Simulation summary

Task: estimate the r²SCAN+rVV10 result for rhombohedral EuCN2 (R-3m).
Answer: density 4.90 g/cm³, energy above competing phases -110 meV/atom, cohesive energy 5.89 eV/atom and states at Fermi level 0.04 per eV per atom

Q: What does DFT (r2SCAN) give for LaZn2As2 (P-3m1)?
A: The density is 6.33 g/cm³, the energy above competing phases is 69 meV/atom, the cohesive energy is 3.33 eV/atom and the states at Fermi level is 0.34 per eV per atom.

Q: What does DFT (PBE) give for tetragonal Cd2La3I (P4/mmm)?
A: The density is 6.84 g/cm³, the energy above competing phases is 58 meV/atom, the cohesive energy is 3.11 eV/atom and the states at Fermi level is 1.01 per eV per atom.

Task: estimate the DFT (r2SCAN) result for tetragonal Yb3O4Cl (P4/mmm).
Answer: density 8.09 g/cm³, energy above competing phases 197 meV/atom and cohesive energy 5.46 eV/atom

Q: What does DFT (r2SCAN) give for monoclinic U3BC2 (C2/m)?
A: The density is 14.82 g/cm³, the energy above competing phases is 100 meV/atom, the cohesive energy is 6.59 eV/atom and the states at Fermi level is 0.91 per eV per atom.

Q: What does DFT (PBE) give for YCrB4 (Cmmm)?
A: The density is 5.22 g/cm³, the cohesive energy is 6.22 eV/atom and the states at Fermi level is 0.05 per eV per atom.
When YCrB4 (YCrB4 type, Pbam) is measured, the density is 5.14 g/cm³.

Task: estimate the r²SCAN+rVV10 result for Tl2BaTe2 (R-3m).
Answer: density 6.97 g/cm³ and cohesive energy 3.42 eV/atom

Task: estimate the r²SCAN+U result for Sr4CrRuTc2O12 (P4/m).
Answer: density 6.14 g/cm³ and energy above competing phases 5 meV/atom

Q: What does DFT (r2SCAN) give for cubic SnFe3 (Pm-3m)?
A: The density is 8.49 g/cm³, the energy above competing phases is 92 meV/atom, the cohesive energy is 4.22 eV/atom and the states at Fermi level is 0.39 per eV per atom.

Q: What does hybrid DFT (HSE06) give for tetragonal Mn2SmBaO5 (P4/nmm)?
A: The density is 6.61 g/cm³ and the energy above competing phases is -33 meV/atom.

Q: What does DFT (PBE) give for hexagonal TlAuBa (P-62m)?
A: The density is 9.53 g/cm³, the energy above competing phases is 20 meV/atom, the cohesive energy is 2.87 eV/atom and the states at Fermi level is 0.70 per eV per atom.

Task: estimate the r²SCAN+rVV10 result for monoclinic TaRbCl6 (C2/c).
Answer: density 3.73 g/cm³, energy above competing phases -82 meV/atom and cohesive energy 4.02 eV/atom

Q: What does DFT (r2SCAN) give for BaMnCoAs2 (P4/mmm)?
A: The density is 6.21 g/cm³, the energy above competing phases is 9 meV/atom, the cohesive energy is 3.95 eV/atom and the states at Fermi level is 0.32 per eV per atom.

Q: What does DFT (r2SCAN) give for monoclinic NaGe2N3 (C2/c)?
A: The density is 4.69 g/cm³ and the cohesive energy is 4.15 eV/atom.

Task: estimate the DFT (r2SCAN) result for hexagonal Bi2Pb3Ge3O12 (P63/m).
Answer: density 7.68 g/cm³, energy above competing phases 20 meV/atom and cohesive energy 4.48 eV/atom

Q: What does r²SCAN+U give for monoclinic MnClF (P21/c)?
A: The density is 3.52 g/cm³ and the energy above competing phases is 35 meV/atom.

Q: What does DFT (r2SCAN) give for LiCu2As2 (C2/m)?
A: The density is 5.75 g/cm³, the energy above competing phases is 12 meV/atom, the cohesive energy is 3.27 eV/atom and the states at Fermi level is 0.24 per eV per atom.

Q: What does r²SCAN+rVV10 give for rhombohedral HgPbF6 (R-3)?
A: The density is 7.09 g/cm³ and the cohesive energy is 3.07 eV/atom.

Task: estimate the r²SCAN+rVV10 result for orthorhombic Li2H2SeS (Pma2).
Answer: density 2.11 g/cm³, energy above competing phases 1 meV/atom and cohesive energy 3.08 eV/atom

Q: What does r²SCAN+U give for tetragonal PdNiRb2F6 (I4/mmm)?
A: The density is 4.85 g/cm³ and the energy above competing phases is 58 meV/atom.

Q: What does r²SCAN+rVV10 give for cubic VTl3Se4 (I-43m)?
A: The density is 7.05 g/cm³, the energy above competing phases is -48 meV/atom and the cohesive energy is 3.48 eV/atom.

Q: What does r²SCAN+rVV10 give for hexagonal CsScSe2O6 (P63mc)?
A: The density is 4.01 g/cm³, the energy above competing phases is 107 meV/atom and the cohesive energy is 4.58 eV/atom.

Task: estimate the DFT (r2SCAN) result for orthorhombic AuMgCsSe2 (Cccm).
Answer: density 5.56 g/cm³, energy above competing phases 6 meV/atom and cohesive energy 3.32 eV/atom

Task: estimate the DFT (r2SCAN) result for monoclinic NbOCl2 (C2).
Answer: density 3.49 g/cm³, energy above competing phases -38 meV/atom and cohesive energy 5.04 eV/atom